DFT results

Formula	Space group	Case	Theory	Remark	Result
Ti4GeC2Bi	P-6m2	(11-20) surface, 7.9 Å film	r2SCAN+SOC	doubtful	density of states within about 0.2 eV of the Fermi level 0.559 states/eV per atom
BaPd2Au4	I4/mmm	(101) surface, 12.9 Å film	r2SCAN meta-GGA	doubtful	density of states within about 0.2 eV of the Fermi level 0.332 states/eV per atom
InAu4Pd(1 0 0)	C2/m, no. 12	4.3 Å thick film	MVS	doubtful	density of states within about 0.2 eV of the Fermi level 0.367 states/eV per atom
TiAl3	-	(111) film, about 9 Å thick, with Pt for the outermost Al	DFT-LDA	-	density of states within about 0.2 eV of the Fermi level 0.709 states/eV per atom
Ni5ZrB2(0 1 0)	Immm, no. 71	15.2 Å thick film	HISS	-	density of states within about 0.2 eV of the Fermi level 0.262 states/eV per atom
BiSnAu2(1 0 0)	Pmmn, no. 59	8.8 Å thick film	r2SCAN meta-GGA	doubtful	density of states within about 0.2 eV of the Fermi level 0.436 states/eV per atom
YMn2PN	Cmcm	(100) surface, 7.1 Å film	DFT-LDA	-	density of states within about 0.2 eV of the Fermi level 0.775 states/eV per atom; spin polarisation near the Fermi level 9.03 %; largest spin moment on one atom 3.428 μB
PdIr4Nb5(1 0 1)	P4/mmm, no. 123	8.4 Å thick film	HSE06 hybrid DFT	-	density of states within about 0.2 eV of the Fermi level 0.572 states/eV per atom
TiWNb2O8(1 0 0)	Cmmm, no. 65	10.2 Å thick film	r2SCAN meta-GGA	-	density of states within about 0.2 eV of the Fermi level 0.370 states/eV per atom
AuNiPdTi	-	slab model of the (100) surface, about 8 Å thick, with cadmium in place of the outermost gold	OFR2	-	density of states within about 0.2 eV of the Fermi level 0.715 states/eV per atom
Sn2RhCa	Cmcm, no. 63	-	DFT-LDA	-	density of states within about 0.2 eV of the Fermi level 0.432 states/eV per atom
CoLa4Cl5	C2/m, no. 12	-	GGA-PBEsol	-	density of states within about 0.2 eV of the Fermi level 0.501 states/eV per atom; shear modulus (Hill average) 9.41 GPa; Young's modulus (Hill average) 22.34 GPa; Poisson's ratio (Hill average) 0.187; longitudinal speed of sound in a polycrystal 2.331 km/s; transverse speed of sound in a polycrystal 1.446 km/s
MgInSnBi	P4mm	-	DFT-LDA	-	density of states within about 0.2 eV of the Fermi level 0.471 states/eV per atom
AlPdSr2(11-20)	R3m, no. 160	17.4 Å thick film	HSE03	-	density of states within about 0.2 eV of the Fermi level 0.681 states/eV per atom
ReMoS3Se	Cm, no. 8	-	optPBE-vdW	-	density of states within about 0.2 eV of the Fermi level 0.498 states/eV per atom
Ir5Al6	Immm	(001) surface, 19.0 Å film	SOGGA	-	density of states within about 0.2 eV of the Fermi level 0.293 states/eV per atom
AlGa2Ru3(0 1 0)	Cmmm, no. 65	12.7 Å thick film	BLYP	-	density of states within about 0.2 eV of the Fermi level 1.006 states/eV per atom
V2PdS2Se4	C2/m, no. 12	2D form, 1-layer	HSE06 hybrid DFT	-	density of states within about 0.2 eV of the Fermi level 0.151 states/eV per atom
Fe2PtNi	I-4m2	-	GGA-PBEsol	-	density of states within about 0.2 eV of the Fermi level 0.938 states/eV per atom; mean Fermi velocity 2.942 10⁵ m/s; spin polarisation near the Fermi level -58.14 %; shear modulus (Hill average) 89.55 GPa; Young's modulus (Hill average) 236.0 GPa; elastic constant C11 288.8 GPa
AlNiTi2(1 0 0)	I4/mmm, no. 139	6.2 Å thick film	r2SCAN meta-GGA	-	density of states within about 0.2 eV of the Fermi level 1.119 states/eV per atom
GaInAs2(11-20)	R-3m, no. 166	3.9 Å thick film	r2SCAN meta-GGA	doubtful	density of states within about 0.2 eV of the Fermi level 0.225 states/eV per atom
ZnPtIrZr(1 0 0)	I-4m2, no. 119	6.1 Å thick film	BLYP	-	density of states within about 0.2 eV of the Fermi level 0.854 states/eV per atom
RuCuGa2	P4/mmm	(110) surface, 8.8 Å film	WC	-	density of states within about 0.2 eV of the Fermi level 0.491 states/eV per atom
NbPd	P4/mmm	(110) surface, 7.9 Å film	BLYP	-	density of states within about 0.2 eV of the Fermi level 1.164 states/eV per atom